Calculated properties

crystal	symmetry	theory	remark	net magnetic moment μ [μB per atom]
Na2MgAl2SiO12P2	I41/acd	r²SCAN	-	0.00
Rh2Ru2SrCsGe2As2	P-4m2	r²SCAN	-	0.00
Ca2GeSe4	Pnma	r2SCAN+rVV10	-	0.00
MgBAsO5	P21/c	r²SCAN	-	0.00
ordered Mg0.25Zn0.75O	Cmcm	r²SCAN	-	0.00
pyrite-type platinum dibismuthide	Pa-3	r²SCAN	-	0.00
ZnLa2O4	P42/ncm	r²SCAN	-	0.00
SiTe2	I41/a	r2SCAN+rVV10	-	0.00
In8HgAg8GeTe7S7	P1	HSEsol	-	0.00
Ba3P2Te6	R-3c	r²SCAN	-	0.00
lithium niobite (LiNbO2)	Cm	r²SCAN	-	0.00
Hf7Ge16OsO48	P2	r²SCAN	the magnetic order is undecided	0.03